Simulation summary

Crystal & Space group & Theory & Result \\
\hline
SnGe2SiO8 & Pm & GGA-PBE & average nearest-neighbor distance around Ge (CN = 6) 1.923 Å; average nearest-neighbor distance around Sn (CN = 6) 2.050 Å \\
ZnGeO$_{3}$ & C2/m & GGA-PBE & average nearest-neighbor distance around Ge (CN = 6) 1.959 Å \\
PbSnGeSiO$_{8}$ & P2 & GGA-PBEsol & average nearest-neighbor distance around Ge (CN = 6) 1.948 Å; average nearest-neighbor distance around Pb (CN = 6) 2.151 Å \\
Zr$_{2}$GeSi$_{3}$N$_{8}$ & C2/m & GGA-PBE & average nearest-neighbor distance around Ge (CN = 6) 2.088 Å; average nearest-neighbor distance around Zr (CN = 6) 2.150 Å \\
Sn3GeS5Se3 & P1 & GGA-PBEsol & average nearest-neighbor distance around Ge (CN = 6) 2.505 Å \\
SnHf$_{2}$GeO$_{8}$ & Immm & GGA-PBE & average nearest-neighbor distance around Ge (CN = 6) 1.961 Å \\
HfGe$_{2}$SiO$_{8}$ & Pm & GGA-PBEsol & average nearest-neighbor distance around Ge (CN = 6) 1.905 Å \\
Ru$_{2}$TiGeO$_{8}$ & Immm & GGA-PBE & average nearest-neighbor distance around Ge (CN = 6) 1.947 Å \\
Ge$_{3}$SiO$_{8}$ & C2/m & GGA-PBEsol & average nearest-neighbor distance around Ge (CN = 6) 1.889 Å \\